We ran r²SCAN on Rh3Pt4Cu2 (C2/m) and found that its mean interband ε2 from 800 to 2500 nm is 91.
When TiCoAl (P-62m, No. 189) is calculated with r²SCAN, the formation energy is -0.5 eV/atom.
We ran r2SCAN+rVV10 shifted to the HSE06 gap on C13H8BrNOS (P2_1, No. 4) and found that its refractive index at long wavelengths is 1.93, its electronic permittivity is 3.71, its refractive index at 589 nm is 2.02, its birefringence at long wavelengths is 0.445, its birefringence at 589 nm is 0.549 and its Abbe number is 12.
We ran r2SCAN+rVV10 shifted to the HSE06 gap on C30H36Cl4Mn2N6 (P-1, No. 2) and found that its refractive index at 589 nm (at 47° from c) is 1.58, its refractive index at 589 nm (at 20° from a) is 1.78 and its refractive index at 589 nm (at 43° from c) is 1.79.
When Ba3Ag2Al4 (C2/m, No. 12) is calculated with r²SCAN, the absorption of a small sphere in water (400 to 700 nm) is 19 μm²/μm³ and the absorption of a small sphere in water (700 to 1350 nm) is 6.7 μm²/μm³.
When matlockite-type BaClF (P4/nmm) is calculated with r²SCAN, the quadrupole coupling size (Cl) is 2.46 MHz, the highest NQR line (Cl) is 1.23 MHz, the field gradient Vzz (F) is 0.098 ×10²¹ V/m² and the field gradient's asymmetry (F) is 0.00.
We ran r2SCAN+rVV10 on Ag2HgGeTeSe3 (Cm, No. 8) and found that its mean Bader charge (Ag) is 0.28 e, its mean Bader charge (Hg) is 0.36 e, its mean Bader charge (Ge) is 0.88 e, its mean Bader charge (Te) is -0.18 e and its mean Bader charge (Se) is -0.54 e.
When Pd6AgZn2 (Fmmm, No. 69) is calculated with r²SCAN, the absorption of a small sphere in water (400 to 700 nm) is 21 μm²/μm³ and the absorption of a small sphere in water (700 to 1350 nm) is 5.4 μm²/μm³.
When MnScGaS4 (Pnma) is calculated with r²SCAN, the electron mass (along a) is 0.59 m_e, the electron mass (along b) is 0.88 m_e and the electron mass (along c) is 4.6 m_e.
We ran r²SCAN on BaPd2Ga2Al (Cmcm, No. 63) (remark: metallic, and in good metals electrons carry most of the heat) and found that its bulk over shear modulus is 2.27, its longitudinal sound speed is 4.41 km/s, its transverse sound speed is 2.33 km/s, its mean sound speed is 2.60 km/s, its Debye temperature is 285 K and its minimum lattice thermal conductivity is 0.68 W/(m K).
We ran r²SCAN on HoGa6 (P4/nbm) and found that its density is 7.42 g/cm³.
When LiBiMnCl6 (P-31c, No. 163) is calculated with HSE, the theoretical band gap is 4.6 eV.
When La2Ru2Ga2C (C2/m, No. 12) is calculated with r²SCAN, the interband ε2 (0.5 eV) is 39, the interband ε2 (0.75 eV) is 24, the interband ε2 (1 eV) is 21, the interband ε2 (1.25 eV) is 18, the interband ε2 (1.5 eV) is 18 and the interband ε2 (2 eV) is 18.
We ran r²SCAN on Cs2Pa3OsO12 (R-3m, No. 166) and found that its spin polarisation of current is 100 %.
When Tl3VSe4 (I-43m, No. 217) is calculated with r2SCAN+rVV10, the mean Bader charge (Tl) is 0.56 e, the mean Bader charge (V) is 1.42 e and the mean Bader charge (Se) is -0.78 e.
We ran r²SCAN on Zr2Ti5Co2Rh (P4/mbm, No. 127) and found that its formation energy is -0.3 eV/atom.
We ran r2SCAN+rVV10 on BiSn5Se6 (C2/m) and found that its electrons per atom (filled shells, Bi 6s) is 2.0, its band centre from the Fermi level (filled shells, Bi 6s) is -11.54 eV, its electrons per atom (filled shells, Bi 6p) is 2.5, its electrons per atom (filled shells, Sn 5s) is 1.9, its band centre from the Fermi level (filled shells, Sn 5s) is -6.73 eV and its electrons per atom (filled shells, Sn 5p) is 1.8.
We ran HSE on Nd2Zr2O7 (Fd-3m, No. 227) (remark: 4f levels left out) and found that its theoretical band gap is 5.1 eV.
We ran r2SCAN+rVV10 on Rb3LiTl4Br8 (C2/m) and found that its mean Bader charge (Rb) is 0.82 e, its mean Bader charge (Li) is 0.94 e, its mean Bader charge (Tl) is 0.67 e and its mean Bader charge (Br) is -0.76 e.
When Cr2Ni3Pt3 (Pmmm, No. 47) is calculated with r2SCAN+SOC, the orbital moments (spins along a, Cr) is 0.072 μB and the orbital moments (spins along b, Cr) is 0.049 μB.
When CaAg2ZnF8 (P-1, No. 2) is calculated with r²SCAN, the field gradient Vzz (Zn) is -3.08 ×10²¹ V/m², the field gradient's asymmetry (Zn) is 0.93, the quadrupole coupling size (Zn) is 9.08 MHz and the highest NQR line (Zn) is 2.43 MHz.
We ran r²SCAN on Ca2NiPt3As4 (P-4m2, No. 115) and found that its formation energy is -0.8 eV/atom.
We ran r²SCAN on ErTmO2Se (P21/m) and found that its hole mass (along b) is 0.31 m_e, its hole mass (at 6° from the normal to the ab plane) is 3.3 m_e and its hole mass (at 6° from a) is 7.0 m_e.
We ran r2SCAN+rVV10 on C20H22Br2I2N8O4S2 (P-1, No. 2) and found that its electrons per atom (filled shells, C 2p) is 2.7, its band centre from the valence band top (filled shells, C 2p) is -5.26 eV, its electrons per atom (filled shells, H 1s) is 0.6, its band centre from the valence band top (filled shells, H 1s) is -6.68 eV, its electrons per atom (filled shells, O 2p) is 4.8 and its band centre from the valence band top (filled shells, O 2p) is -3.56 eV.